Calculated properties

| Crystal | Symmetry | Functional | Real part ε_1 of the complex permittivity for 633 nm light | ε_2 at 633 nm |
|---|---|---|---|---|
| Sn₃Sr₂ | Immm | r2SCAN | 0.79 | 8.5 |
| Ga₇IrSr₂ | P4̄m2 | r2SCAN | 0.32 | 31 |
| SrPb2As2 | R-3m | r2SCAN+rVV10 | 20 | 9.3 |
| As₄Nb₅Pd₄ | I4/m | r2SCAN | 4.3 | 20 |
| ordered ScGa₁.₅Al₀.₅ | P6₃/mmc | r2SCAN | 5.1 | 28 |
| Cl₆CuK₂Yb | Fm3̄m | r2SCAN+rVV10 | 2.9 | 0.01 |
| TaGeAs | P4/nmm | r2SCAN | 19 | 17 |
| Ba2YIn2Bi4 | C2/m | r2SCAN+rVV10 | 10 | 14 |
| N₂PuU | R3̄m | r2SCAN | 3.8 | 13 |
| Sc4As3Te | P63/mmc | r2SCAN | 9.6 | 8.9 |
| AgZn₇ | Fm3̄m | r2SCAN | -36 | 12 |
| YPt4Au | F-43m | r2SCAN | 4.7 | 18 |
| Cu₆TiZn₅ | Cmmm | r2SCAN | -9.4 | 35 |
| AuHf₃Pd₁₂ | P4/mmm | r2SCAN | 24 | 28 |
| Y6Rh5Ga | Immm | r2SCAN | -4.8 | 8.5 |
| NiAs-type RhTe | - | r2SCAN | -6.8 | 14 |